We ran r2SCAN on orthorhombic CuHg₂BSe₂S₂ [Pmn2₁] and found that its B0 is 69 GPa.
We ran r2SCAN on orthorhombic Na₂LiTlI₄ [Cmmm] (biaxially strained by +0.5% in the (010) plane) and found that its static k value is 15.
When BaZnSn [P63/mmc] is calculated with r2SCAN, the product of resistivity and electron mean free path along the c direction is 196.6 10⁻¹⁶ Ω m².
When tetragonal Ga₂SiTe [I4̄2d] (+1% [001] uniaxial strain) is calculated with r2SCAN, the E_strained − E_unstrained is 0.568 meV atom⁻¹ and the applied uniaxial stress (σ > 0 for tension) is 0.710 GPa.
When trigonal TlSiS₃ [P3̄1m] is calculated with rVV10, the atomic volume is 23 Å³ per atom.
We ran r2SCAN on monoclinic B₄N₂AsP [Pm] and found that its average distance from P to its 4 nearest neighbors is 1.914 Å and its average distance from As to its 4 nearest neighbors is 1.973 Å.
We ran HSE06 on triclinic MgIn₂SeS₂Te [P1] (constrained to the MgGa₂SeS₂Te lattice) and found that its calculated bandgap energy is 2.3 eV.
We ran r2SCAN on monoclinic Ca₂HfTaSb₄ [P2/m] and found that its ρ is 7.122 g/cm³, its mean nearest-neighbour distance is 2.934 Å, its unit-cell parameter a is 7.145 Å, its b-axis lattice constant is 4.115 Å, its cell length c is 7.720 Å and its angle between the a and c axes of the conventional cell is 107.9 degrees.
When tetragonal HfTa₂Al₄ [I4/mmm] is calculated with r²SCAN+SOC, the atomic volume is 17 Å³ per atom.
We ran PET-OMAD-S (machine-learned potential) on tetragonal TiRhAl₆ [P4/mmm] and found that its VRH shear modulus G is 57.22 GPa, its E_VRH is 146.8 GPa, its elastic stiffness c11 is 175.2 GPa, its elastic stiffness c12 is 74.17 GPa, its elastic stiffness c13 is 91.81 GPa and its elastic stiffness c33 is 150.5 GPa.
When HfMo2O8 [P-3m1] is calculated with vdW-DF (remark: doubtful: it relaxed to a cell whose proportions differ from the given one's by over 8%), the enthalpy of formation is -2.7 eV/atom.
When WPtCd [P4/nmm] is calculated with r2SCAN, the atomic volume is 17 Å³ per atom.
We ran MACE-MPA-0 (machine-learned potential) on monoclinic KNa₂POS₃ [Cm] (biaxially strained by +4.5% in the (001) plane) and found that its atomic volume is 23 Å³ per atom.
We ran MVS on orthorhombic TiVO₄ [Pnc2] and found that its magnetic moment per atom is 0.2 μ_B/atom.
When monoclinic Cu₂SbPS₈ [C2] is calculated with LDA (remark: doubtful), the electron effective mass m* is 0.86 m0.
We ran B1WC on rhombohedral Zr₂Pt₂PbSn [R3m] and found that its calculated bandgap energy is 1.5 eV.